First-principles data

We ran BEEF-vdW on Er2NO (R-3m) (remark: not the ground state) and found that its electronic DOS in a window of about ±0.2 eV centered on the Fermi energy is 2.514 states/eV per atom, its mean Fermi velocity ⟨vF⟩ is 0.459 10⁵ m/s, its spin polarization near EF is -97.44 % and its largest on-site spin moment is 2.507 Bohr magnetons.